First-principles data

* monoclinic ZrO2 [P21/c], F on O's site next to Ti on Zr's site, charge 0, spin 1/2, on the O site with 3 Zr at a mean 2.09 Å, about C1 symmetry, nucleus: Zr with 7 O at 2.07 to 2.26 Å, 3.41 Å from the atom with the most spin: PBEsol on HSE06 geometries (remark: not checked against measurements) quadrupole interaction constant eQV_zz/h for zirconium-91 -20.8 MHz